Calculated properties

crystal	space group	functional	result
manganese sulphate (MnSO4)	Cmcm	r2SCAN+U	total magnetic moment per atom 0.0 μB/atom
CaGeSr	Pnma	TASK	theoretical Eg^dir − Eg (TASK) 0.00 eV
GeN4SiZn2	P2_1	HSE06	theoretical energy gap 4.2 eV
calcite-type scandium orthoborate	R-3c	a fit to the RPA's screening (on r2SCAN's bands)	range-separation parameter 1.48 Å⁻¹